Computed values

Task: estimate the r²SCAN+rVV10 result for Mn4AuC2As (P-6m2).
Answer: net spin moment 1.27 μ_B/atom

Task: estimate the HSE result for a CrTiHfN3(11-20) slab (No. 156) (9.2-Å-thick slab) (remark: not the ground state; doubtful: the cells may be in different spin or electronic states, so their differences needn't come from the stated change).
Answer: net spin moment 0.39 μ_B/atom

Task: estimate the HSE result for PtFe (No. 51).
Answer: net spin moment 1.84 μ_B/atom
Experimentally, PtFe (L1_0, P4/mmm) has a saturation moment per atom of 1.7 μB (approximate value, magnetometry).

Q: What does GGA-PBEsol give for the (11-20) surface of Co2NiAl3 (P3m1) (6.7 Å film)?
A: The net spin moment is 0.44 μ_B/atom.

Q: What does GGA-PBEsol give for a Rh3Co7(110) slab (No. 38) (7.8-Å-thick slab)?
A: The net spin moment is 1.46 μ_B/atom.

Q: What does HISS give for a (010) slab of PtCoGe (slab thickness of about 9 Å, indexed in the ordered cell, Co atoms nearest the surface replaced with Ru)?
A: The net spin moment is 0.58 μ_B/atom.

Task: estimate the GGA-PBEsol result for a (101) film of Co2PtNi2Al5 (about 8 Å thick (on the ordered crystal's own axes)).
Answer: net spin moment 0.10 μ_B/atom

Task: estimate the GGA-PBEsol result for a LiTiTe2(11-20) slab (No. 164) (9.7-Å-thick slab).
Answer: net spin moment 0.00 μ_B/atom

Q: What does GGA-PBEsol give for a TaRu3Co2Al4(010) slab (No. 38) (4.2-Å-thick slab)?
A: The net spin moment is 0.16 μ_B/atom.

Q: What does HSE give for DyWB4 (No. 55)?
A: The net spin moment is 0.83 μ_B/atom.

Task: estimate the DFT-LDA result for a (111) slab of V (roughly 8 Å in thickness, outermost V sites occupied by Ti).
Answer: net spin moment 0.00 μ_B/atom

Task: estimate the vdW-DF2 result for a MnCu4S5(100) slab (No. 82) (4.0-Å-thick slab).
Answer: net spin moment 0.17 μ_B/atom

Task: estimate the HISS result for a RhCo2Pt(100) slab (No. 119) (3.7-Å-thick slab).
Answer: net spin moment 1.60 μ_B/atom

Q: What does GGA-PBEsol give for a (110) slab of RuCo2Al (roughly 8 Å in thickness, outermost Al sites occupied by Pt)?
A: The net spin moment is 1.07 μ_B/atom.

Task: estimate the r²SCAN-L result for WCo4Rh4 (No. 8).
Answer: net spin moment 0.81 μ_B/atom

Task: estimate the GGA-PBEsol result for CrPd2Ag (No. 123).
Answer: net spin moment 0.85 μ_B/atom

Task: estimate the mBEEF result for FeIr3Ga2 (P4/mmm).
Answer: net spin moment 0.71 μ_B/atom

Q: What does r²SCAN+rVV10 give for a CoCu(11-20) slab (No. 166) (5.0-Å-thick slab)?
A: The net spin moment is 0.96 μ_B/atom.

Q: What does r²SCAN give for a Fe5Al6(001) slab (No. 71) (5.9-Å-thick slab)?
A: The net spin moment is 0.99 μ_B/atom.

Task: estimate the GGA-PBEsol result for KMnSb (P4/nmm) (remark: not the ground state).
Answer: net spin moment 1.35 μ_B/atom

Task: estimate the HSE result for a cubic Cs2AgFeCl6(110) slab (7.1-Å-thick slab) (remark: not the ground state).
Answer: net spin moment 0.50 μ_B/atom

Q: What does HSE12s give for a (11-20) slab of Fe6Co (~10 Å thick ({321} of the parent cubic lattice), outermost Fe replaced by Al)?
A: The net spin moment is 2.37 μ_B/atom.

Task: estimate the GGA-PBEsol result for the (110) surface of Ti3Au5 (P4/mmm) (4.8 Å film).
Answer: net spin moment 0.26 μ_B/atom

Task: estimate the HSE result for the (010) surface of CoPt5 (Cmmm) (5.8 Å film).
Answer: net spin moment 0.55 μ_B/atom